DFT results

Formula; Case; Method; Remark; Result
the gas-phase reaction P(OEt)3 → PH(OEt)2 + MeCHO; -; PBE0-D3(BJ); not checked against measurements; "ΔH(298 K) of reaction 136.5 kJ mol⁻¹; molar reaction entropy Δ_rS_m at 298 K and 1 bar 181 J/(mol K)"
an isolated pair of neutral H and W atoms; lowest electronic state found, relative to the separate atoms; scalar-relativistic r2SCAN; "not checked against measurements; lacks spin-orbit coupling, which matters here"; "interaction potential at an internuclear distance of 0.45 Å 176.5 eV; interaction potential at an internuclear distance of 0.5 Å 130.0 eV; interaction potential at an internuclear distance of 0.6 Å 72.94 eV; interaction potential at an internuclear distance of 0.7 Å 42.31 eV; interaction potential at an internuclear distance of 0.8 Å 24.86 eV; interaction potential at an internuclear distance of 0.9 Å 14.37 eV"